Computed values

Within r2SCAN, a freestanding 0.74-nm-diameter nanowire oriented along the [10-10] direction of Ni₂Al₃ (P-3m1) (modeled as a periodic Al₁₄Ni₈ cell of 22 atoms) is found to have a broken-bond fraction of the ideal bulk-truncated structure (bulk bonds ≤ 2.91 Å) of 30 % and a share of atoms with fewer nearest neighbours than in the bulk (ideal cut) of 82 %. Within B3LYP-D4/C-PCM, the third transition state for cleavage of the Si–O bond in the SiO₂ cluster model SiF₃-OSiH₃ by HF₂⁻ in aqueous solution (no further explicit waters, etchant at 1 mol/L, associative path; at this point: Si-O breaks) is found to have a length of the Si–O bond to the leaving group of 3.158 Å and an absolute value of the imaginary frequency of 58 cm⁻¹. a single Ni adatom at an A step (with a square microfacet) of Pt(111) was studied in transition-state theory on RPBE with PBEsol's prefactor (remark: the same calculation in r2SCAN+rVV10 missed its lab check on barriers; the prefactor is assumed, and may be tenfold off), where its per-path rate constant for interlayer exchange down the step at 25 °C equals 1e+06 s⁻¹, its per-path rate constant for interlayer exchange down the step at 100 °C equals 2.1e+07 s⁻¹, its per-path rate constant for interlayer exchange down the step at 250 °C equals 6.2e+08 s⁻¹ and its per-path rate constant for interlayer exchange down the step at 400 °C equals 4.1e+09 s⁻¹. In on Sn's site in rutile SnO2 (P42/mnm) (charge 0, spin 1/2, about Cs symmetry, nucleus: Sn with 6 O at 1.99 to 2.15 Å, 2.15 Å from the atom with the most spin) was studied in HSE06 (remark: the isotropic part lacks core polarization), where its A(¹¹⁹Sn) principal value (smallest in magnitude) equals 108 MHz, its intermediate-magnitude principal component of the tin-119 hyperfine interaction equals 112 MHz and its largest-magnitude ¹¹⁹Sn A-tensor principal component equals 124 MHz. Within PBEsol on r2SCAN geometries, dissolved Si in Hf (P63/mmc) (remark: the same calculation in r2SCAN missed its lab check) is found to have an activation energy for interstitial diffusion at equilibrium, referenced to the most stable site of 2.52 eV. Within PBE0-D3(BJ)//ωB97X-D3(BJ), the gas-phase reaction Ir(acac)(CO)₂ + PH₃ → Ir(PH₂)(CO)₂ + acacH (Hacac: acetylacetone (enol), acac: acetylacetonate) (remark: the same calculation in ωB97M-V missed its lab check on transition metals' reaction enthalpies) is found to have a reaction enthalpy ΔHr (298 K) of 127.5 kJ/mol. Within rev-vdW-DF2, the reaction Rh(CH2CHCH2)(CO)2* → Rh(CH2CHCH2)(CO)* + CO* on Si-terminated MnP-type RhSi(011) (axes b < a < c) precovered with 7.6 CH3 per nm² (1.58 nm² cell) (remark: the barrier may be far too high, as the path may not begin at the reactant's lowest pose; the layer rearranges into a higher form than its reference, and a lower one may exist; the search may have missed a lower arrangement of the layer) is found to have a rhodium-carbon distance in the activated complex (bond being broken) of 3.55 Å, a ν‡ (magnitude of the imaginary frequency, fixed slab) of 138 cm⁻¹, a net atomic Bader charges summed over the adsorbate in the transition state of -1.41 e and a ΔE_ZPE‡ for the forward reaction of -0.04 eV. Within r2SCAN, tetragonal (P42/nmc) ZrO2 with Al on 3.12% of the cation sites and Cl on 1.56% of the anion sites (stress-free, one quasi-random Zr31AlO63Cl cell) (remark: the same calculation in r2SCAN+rVV10 missed its lab check) is found to have an energy above the polar orthorhombic phase (Pca2_1) of 22.2 meV per formula unit. Y-substituted AlN (P63mc, Al-site dopant fraction 2.78%, dopant concentration 1.3×10²¹ cm⁻³) (neutral dopants in a periodic supercell, lattice constants fixed at the undoped r2SCAN values, 3m site symmetry) was studied in r2SCAN (remark: not checked against measurements), where its mean nearest-neighbour distance of yttrium equals 2.155 Å, its minimum nearest-neighbor bond length d_min of Y equals 2.141 Å, its longest bond length around Y equals 2.199 Å, its shift of Y away from its nominal lattice site equals 0.04 Å and its mean NN distance dNN of the replaced atom (undoped host) equals 1.891 Å. Within PBEsol, a substitutional Ag impurity complexed with a vacancy in Ta (Im-3m) (lowest-energy state along the hop path) (remark: this method missed its lab check) is found to have a trace of the relaxation volume tensor of -9.0 Å^3. Within optB88-vdW//rev-vdW-DF2, the reaction Si2Cl6* → 2 SiCl3* on Ni-terminated δ-Ni2Si(100) (axes b < a < c) precovered with 3.8 CO per nm² (surface cell area 1.05 nm²) (remark: the same calculation in rev-vdW-DF2 missed its lab check on clean surfaces' barriers; the layer rearranges into a higher form than its reference, and a lower one may exist; DFT didn't follow the whole path; it binds differently on the clean surface; the clean surface's value is doubtful) is found to have a coverage-induced shift of the transition-state energy from its clean-surface value, both relative to the gas phase of 1.17 eV. Within RPBE, fluorite CoSi₂ Σ9 (221)[1-10] symmetric tilt grain boundary with P replacing Co (0.79 solute atoms/nm²) (remark: not checked against measurements; the solute's site lies off the boundary plane) is found to have a most-stable-site segregation energy, bulk CoSi₂ same-site reference, negative when bound of 0.00 eV.